We ran WC on TaScN2 (P6_3/mmc, hexagonal) ([11-20], [0001] shear strain component = +0.75%) and found that its mean density of states in a window of roughly ±0.2 eV centred on EF is 0.017 states/eV per atom.
We ran PBEsol on HfW2MoN4 (P-6m2) and found that its mean density of states in a window of roughly ±0.2 eV centred on EF is 0.387 states/eV per atom.
We ran AM05 on CuNi7 (Fm-3m) and found that its mean density of states in a window of roughly ±0.2 eV centred on EF is 1.429 states/eV per atom, its spin polarisation near the Fermi level is -74.09 % and its largest local magnetic moment (spin contribution) is 0.592 μ_B.
When In3N2Sb (I-4m2, tetragonal) is calculated with PBEsol, the mean density of states in a window of roughly ±0.2 eV centred on EF is 0.307 states/eV per atom, the G_Hill is 6.98 GPa, the VRH Young's modulus is 20.36 GPa, the C11 is 95.29 GPa, the C12 is 76.66 GPa and the C13 is 77.76 GPa.
When Ru2NbTi (P4/mmm, tetragonal) (+2% biaxial strain in (001), no Poisson relaxation) is calculated with PBEsol, the mean density of states in a window of roughly ±0.2 eV centred on EF is 0.959 states/eV per atom, the mean magnitude of the group velocity on the Fermi surface is 3.261 10⁵ m/s, the strain energy is 16.79 meV/atom and the average of the two in-plane principal stresses (tension taken as positive) is 9.536 GPa.
When NiFe7 (Cmmm, orthorhombic) is calculated with optB88-vdW, the mean density of states in a window of roughly ±0.2 eV centred on EF is 0.991 states/eV per atom, the spin polarisation near the Fermi level is 13.61 % and the largest local magnetic moment (spin contribution) is 2.467 μ_B.
When ordered Zr0.5Ti0.5N (P4/mmm, tetragonal) is calculated with WC, the mean density of states in a window of roughly ±0.2 eV centred on EF is 0.405 states/eV per atom and the mean magnitude of the group velocity on the Fermi surface is 7.489 10⁵ m/s.
We ran LDA on ordered Hf0.5Zr0.5Si (P2_1/m, monoclinic) (under biaxial strain of -0.5% in the (001) plane) and found that its mean density of states in a window of roughly ±0.2 eV centred on EF is 0.247 states/eV per atom.
We ran PBE on Ni2HfSi2 (I4/mmm, tetragonal) (under biaxial strain of -2.4% in the (001) plane) and found that its mean density of states in a window of roughly ±0.2 eV centred on EF is 0.599 states/eV per atom, its strain energy is 11.52 meV/atom and its average of the two in-plane principal stresses (tension taken as positive) is -5.880 GPa.
We ran PBEsol on TiMo6 (Fmmm) (-2.4% biaxial strain in the (010) plane, other dimensions held) and found that its mean density of states in a window of roughly ±0.2 eV centred on EF is 0.675 states/eV per atom and its average of the two in-plane principal stresses (tension taken as positive) is -15.35 GPa.
We ran LDA on InNiZr2Zn (Cmmm, orthorhombic) (pressure: 2.5 GPa) and found that its mean density of states in a window of roughly ±0.2 eV centred on EF is 0.584 states/eV per atom.
We ran PBEsol on NiCo5Ti4 (P4/mmm, tetragonal) (under biaxial strain of -1% in the (110) plane) and found that its mean density of states in a window of roughly ±0.2 eV centred on EF is 1.111 states/eV per atom, its spin polarisation near the Fermi level is -11.98 %, its largest local magnetic moment (spin contribution) is 0.350 μ_B, its strain energy is 2.730 meV/atom and its average of the two in-plane principal stresses (tension taken as positive) is -3.768 GPa.
We ran PBE on NbNi2In (P4/mmm) and found that its mean density of states in a window of roughly ±0.2 eV centred on EF is 0.743 states/eV per atom and its mean magnitude of the group velocity on the Fermi surface is 3.019 10⁵ m/s.
When AlNiAgPt (Pmmm, orthorhombic) is calculated with AM05, the mean density of states in a window of roughly ±0.2 eV centred on EF is 0.274 states/eV per atom and the mean magnitude of the group velocity on the Fermi surface is 3.998 10⁵ m/s.
When ordered Hf0.5Zr0.5C (P4/mmm, tetragonal) (-3% [100] uniaxial strain) is calculated with PBE, the mean density of states in a window of roughly ±0.2 eV centred on EF is 0.137 states/eV per atom, the strain energy is 15.58 meV/atom and the applied uniaxial stress (σ > 0 for tension) is -13.13 GPa.
We ran PBE+rVV10L on FeB-type TiSi and found that its mean density of states in a window of roughly ±0.2 eV centred on EF is 0.309 states/eV per atom.
When cubic ScN is calculated with PBEsol+SOC, the mean density of states in a window of roughly ±0.2 eV centred on EF is 0.026 states/eV per atom.
When Al2CuNi (P4/mmm, tetragonal) is calculated with PBEsol, the mean density of states in a window of roughly ±0.2 eV centred on EF is 0.221 states/eV per atom, the mean magnitude of the group velocity on the Fermi surface is 9.342 10⁵ m/s, the G_Hill is 69.40 GPa, the VRH Young's modulus is 180.7 GPa, the C11 is 200.2 GPa and the C12 is 128.1 GPa.
When PtSb4 (Ccce, orthorhombic) is calculated with MS2, the mean density of states in a window of roughly ±0.2 eV centred on EF is 0.580 states/eV per atom.
We ran PBEsol on an isolated sheet of WNbS4 (biaxial in-plane strain ε = +1.6%) and found that its mean density of states in a window of roughly ±0.2 eV centred on EF is 0.408 states/eV per atom, its strain energy is 8.064 meV/atom and its mean in-plane 2D stress (positive = tensile) is 2.593 N/m.
We ran revTPSS on GaAlNAs (Pmm2) (remark: doubtful) and found that its mean density of states in a window of roughly ±0.2 eV centred on EF is 0.124 states/eV per atom.
When Sn3SiGe4 (R3) is calculated with r2SCAN, the mean density of states in a window of roughly ±0.2 eV centred on EF is 0.286 states/eV per atom.
We ran r2SCAN on PtCo3Si4 (R3, rhombohedral) and found that its mean density of states in a window of roughly ±0.2 eV centred on EF is 0.427 states/eV per atom.
Experiment gives unstrained PtFe (CuAuI type, P4/mmm) an ordered moment of 2.8 μB (for Fe, 300 K, ordered, moment parallel to c, neutron diffraction). When PtFe (R-3m) (+1.5% shear strain between [0001] and [1-100]) is calculated with PBE, the mean density of states in a window of roughly ±0.2 eV centred on EF is 0.814 states/eV per atom, the mean magnitude of the group velocity on the Fermi surface is 4.261 10⁵ m/s, the spin polarisation near the Fermi level is -54.44 %, the largest local magnetic moment (spin contribution) is 2.933 μ_B, the strain energy is 0.680 meV/atom and the shearing stress is 1.019 GPa.